DFT results

Task: estimate the RPBE//r2SCAN+rVV10 result for the removal of one surface atom as AlI2(g) on I-adsorbed Al(100) (θ = 12.6 I/nm², initially adsorbate-free surface) (A = 1.27 nm² per surface cell) (remark: not checked against measurements; a lower structure may exist; a rebuilt layer, which a real surface needn't reach; an upper bound).
Answer: removal energy (at the easiest site found, with any ligands taken from the surface) 0.04 eV